diffusion of the Al vacancy in bulk CsCl-type NiAl | r²SCAN (remark: not checked against measurements) | migration barrier 1.99 eV
tungsten silicide WSi$_2$ [I4/mmm, no. 139], gold diffusion via vacancies, substituting for Si, as a complex with a vacant Si site | PBEsol on r2SCAN geometries (remark: not checked against measurements; activation energies built on it missed their lab check) | migration barrier (within the (001) plane) 0.64 eV | upper bound on the migration barrier (in all three dimensions) 1.71 eV | top of the highest hop in which the guest moves (above the lowest guest-vacancy pair) 0.49 eV
TaSi2 [P6222], Ta migration by the vacancy mechanism, self-diffusion | r²SCAN (remark: not checked against measurements; activation energies built on it missed their lab check) | migration barrier (in all three dimensions) 5.69 eV
Si, migration of the silver interstitial, path: the lowest for long-range travel, charge +1 | r²SCAN | migration barrier 0.35 eV
Os$_2$Al$_3$ intermetallic [I4/mmm, no. 139], aluminum interstitial (Al$_\text{i}$) | RPBE (remark: the same calculation in r2SCAN missed its lab check on diffusion in compounds; a lower path may exist; uses lower magnetic states in which it wasn't relaxed) | migration barrier (along c) 1.87 eV | activation energy of diffusion, formation plus migration (along c, stoichiometric crystal at 300 °C) 6.67 eV
3C-SiC [F-43m], Na migration by the interstitial mechanism, path: the lowest for long-range travel, charge +1 | HSE (remark: not checked against measurements) | migration barrier 1.97 eV | migration volume (positive if pressure raises the barrier) 0.9 Å³ | slope of the migration barrier with tensile biaxial strain in the (001) plane -17 meV/% | slope of the migration barrier with tensile strain under uniaxial stress along [110] (minimum over orientations) -87 meV/% | slope of the migration barrier with tensile strain under uniaxial stress along [110] (maximum over orientations) 69 meV/%
CuAl2 [I4/mcm], Rh migration by the vacancy mechanism, on Al's site, paired with a vacancy of Al | PBEsol on r2SCAN geometries (remark: not checked against measurements; a lower resting form in this method isn't counted; activation energies built on it missed their lab check) | migration barrier (in all three dimensions) 0.93 eV | top of the highest hop in which the guest moves (above the lowest guest-vacancy pair) 0.93 eV
diffusion of the interstitial Cu along the Σ3 (112)[1-10] symmetric tilt grain boundary in rock-salt TiN | GGA-PBEsol (remark: not checked against measurements) | migration barrier (along [1-10]) 2.00 eV
Pt2Si [I4/mmm], Si on Pt's site paired with one Pt vacancy | r²SCAN (remark: this method missed its lab check on diffusion in compounds; a lower path may exist) | migration barrier (in the basal plane) 0.78 eV | activation energy of diffusion, formation plus migration (in the basal plane, stoichiometric crystal at 300 °C) 4.39 eV | migration barrier (along c) 1.14 eV | activation energy of diffusion, formation plus migration (along c, stoichiometric crystal at 300 °C) 4.75 eV
titanium carbide TiC [Fm$\bar{3}$m, no. 225], silver diffusion via vacancies, substituting for Ti, as a complex with a vacant Ti site | r²SCAN (remark: not checked against measurements; a lower path may be missing; activation energies built on it missed their lab check) | migration barrier (in all three dimensions) 6.13 eV | top of the highest hop in which the guest moves (above the lowest guest-vacancy pair) 6.13 eV
wurtzite AlN [P63mc], Au migration by the interstitial mechanism, path: the lowest for long-range travel within one plane, charge +1 | HSE (remark: not checked against measurements) | migration barrier 1.22 eV | migration volume (positive if pressure raises the barrier) 1.9 Å³ | slope of the migration barrier with tensile biaxial strain in the (001) plane -82 meV/% | slope of the migration barrier with tensile strain under uniaxial stress along [100] (minimum over orientations) -34 meV/% | slope of the migration barrier with tensile strain under uniaxial stress along [100] (maximum over orientations) -18 meV/%
ZrSiO4 [I41/amd], As migration by the interstitial mechanism, path: the lowest for long-range travel along one line, charge -1 | HSE (remark: not checked against measurements) | migration barrier 0.61 eV
sinoite (Si$_2$N$_2$O), migration of the arsenic interstitial, path: the lowest for long-range travel along one line, charge -1 | HSE (remark: not checked against measurements) | migration barrier 0.73 eV
alpha-Al$_2$O$_3$ [R$\bar{3}$c, no. 167], diffusion of oxygen-site nitrogen via oxygen vacancies, path: the lowest for long-range travel, charge -1 | r²SCAN (remark: a doubtful electronic state; not checked against measurements) | migration barrier 5.07 eV
rhombohedral perovskite AlLaO$_3$, migration of the carbon interstitial, path: the lowest for long-range travel within one plane, charge +4 | GGA-PBEsol (remark: not checked against measurements) | migration barrier 1.83 eV
rock-salt TaC, diffusion of carbon-site oxygen via carbon vacancies, path: the lowest for long-range travel | GGA-PBEsol (remark: not checked against measurements) | migration barrier 3.24 eV | migration volume (positive if pressure raises the barrier) 5.6 Å³ | slope of the migration barrier with tensile biaxial strain in the (001) plane (minimum over orientations) -245 meV/% | slope of the migration barrier with tensile biaxial strain in the (001) plane (maximum over orientations) -128 meV/% | slope of the migration barrier with tensile strain under uniaxial stress along [100] (minimum over orientations) -148 meV/% | slope of the migration barrier with tensile strain under uniaxial stress along [100] (maximum over orientations) -47 meV/%
lanthanum silicide LaSi$_2$ [I4$_1$/amd, no. 141], V_La-V_Si divacancy | r²SCAN (remark: this method missed its lab check on diffusion in compounds; a lower path may exist) | migration barrier (in the basal plane) 1.84 eV | activation energy of diffusion, formation plus migration (in the basal plane, stoichiometric crystal at 300 °C) 3.35 eV | migration barrier (along c) 1.84 eV | activation energy of diffusion, formation plus migration (along c, stoichiometric crystal at 300 °C) 3.35 eV
Ta [Im$\bar{3}$m, no. 229], titanium diffusion via vacancies, substituting for Ta, as a complex with a vacant Ta site | optB86b-vdW on r2SCAN geometries (remark: not checked against measurements) | migration barrier (in all three dimensions) 0.80 eV | top of the highest hop in which the guest moves (above the lowest guest-vacancy pair) 0.53 eV | solute-vacancy binding energy (positive if they attract) 0.15 eV
vacancy on the Ru sublattice at the Al-terminated (210) surface of CsCl-type RuAl, ideal bulk truncation, energetically most favorable termination | GGA-PBEsol (remark: the same calculation in r2SCAN missed its lab check on pure metals' adatoms; uses lower magnetic states in which it wasn't relaxed) | migration barrier (along [001]) 1.75 eV | activation energy of diffusion, formation plus migration (along [001], stoichiometric crystal at 300 °C) 2.25 eV
diffusion of the Ni self-interstitial along the Σ5 (310)[001] symmetric tilt grain boundary in fluorite NiSi2 | r²SCAN (remark: not checked against measurements; the defect's lowest form includes an antisite, and might come apart) | migration barrier (along [1-30]) 1.58 eV
zinc-blende ZnS, migration of the oxygen interstitial, path: the lowest for long-range travel, charge -2 | HSE (remark: not checked against measurements) | migration barrier 1.80 eV | migration volume (positive if pressure raises the barrier) -9.4 Å³ | slope of the migration barrier with tensile biaxial strain in the (001) plane (minimum over orientations) 14 meV/% | slope of the migration barrier with tensile biaxial strain in the (001) plane (maximum over orientations) 48 meV/% | slope of the migration barrier with tensile strain under uniaxial stress along [110] (minimum over orientations) -25 meV/% | slope of the migration barrier with tensile strain under uniaxial stress along [110] (maximum over orientations) 73 meV/%
wurtzite BeO [P6$_3$mc, no. 186], diffusion of oxygen-site nitrogen via oxygen vacancies, path: the lowest for long-range travel within one plane, charge +1 | HSE (remark: not checked against measurements) | migration barrier 2.58 eV
molybdenum carbide Mo$_2$C [Pbcn, no. 60], cobalt diffusion via vacancies, on the Mo site, paired with a V_Mo, axes a < c < b | HSE06 on r2SCAN geometries (remark: not checked against measurements; a lower path may be missing; a hybrid on so coarse a k-mesh is unreliable in a metal; activation energies built on it missed their lab check) | migration barrier (along [001]) 3.18 eV
Cu$_2$Al$_3$ intermetallic [P$\bar{3}$m1, no. 164], copper interstitial (Cu$_\text{i}$) | RPBE (remark: the same calculation in r2SCAN missed its lab check on diffusion in compounds; a lower path may exist) | migration barrier (along c) 1.42 eV | activation energy of diffusion, formation plus migration (along c, stoichiometric crystal at 300 °C) 1.76 eV
titanium silicide Ti$_5$Si$_3$ [P6$_3$/mcm, no. 193], migration of the tungsten interstitial | optB86b-vdW on r2SCAN geometries (remark: not checked against measurements) | migration barrier (along [001]) 0.86 eV | migration barrier (in all three dimensions) 3.04 eV | solution energy at the highest saddle (against bulk W) 3.59 eV | energy of the true interstitial above the lowest form, where it takes a host atom's site 0.32 eV | migration barrier as a true interstitial, never resting on a host atom's site 0.54 eV
baddeleyite (ZrO$_2$), migration of the tin interstitial, path: the lowest for long-range travel along one line, charge 0 | r²SCAN (remark: not checked against measurements) | migration barrier 2.16 eV
tungsten carbide W$_2$C [P$\bar{3}$1m, no. 162], migration of the nickel interstitial | PBEsol on r2SCAN geometries (remark: not checked against measurements) | migration barrier (within the (001) plane) 2.25 eV | migration barrier (in all three dimensions) 2.56 eV | solution energy at the highest saddle (against bulk Ni) 4.53 eV
tantalum nitride Ta$_2$N [P$\bar{3}$1m, no. 162], migration of the tin interstitial | r²SCAN (remark: not checked against measurements) | migration barrier (within the (001) plane) 1.61 eV | migration barrier (in all three dimensions) 2.91 eV | solution energy at the highest saddle (against bulk Sn) 10.66 eV
tetragonal rutile SnO$_2$, migration of the cobalt interstitial, path: the lowest for long-range travel along one line, charge +2 | HSE (remark: not checked against measurements) | migration barrier 0.24 eV | migration volume (positive if pressure raises the barrier) 1.7 Å³
Al$_3$Sc intermetallic [Pm$\bar{3}$m, no. 221], chromium diffusion via vacancies, substituting for Al, as a complex with a vacant Al site | PBEsol on r2SCAN geometries (remark: not checked against measurements; activation energies built on it missed their lab check) | migration barrier (in all three dimensions) 1.29 eV | top of the highest hop in which the guest moves (above the lowest guest-vacancy pair) 1.29 eV
Al vacancy on Al-terminated Cmmm Al2Ti(110), energetically favored termination of the ideal surface, Miller indices for a < b | GGA-PBEsol (remark: the same calculation in r2SCAN missed its lab check on pure metals' adatoms; this ideal face wouldn't be stable in equilibrium) | migration barrier (along [001]) 0.42 eV | activation energy of diffusion, formation plus migration (along [001], stoichiometric crystal at 300 °C) 0.62 eV | migration barrier (across [001]) 1.61 eV | activation energy of diffusion, formation plus migration (across [001], stoichiometric crystal at 300 °C) 1.82 eV
Os [P6$_3$/mmc, no. 194], osmium vacancy migration, matrix self-diffusion | optB86b-vdW on r2SCAN geometries (remark: not checked against measurements) | migration barrier (within the (001) plane) 3.09 eV | upper bound on the migration barrier (in all three dimensions) 3.24 eV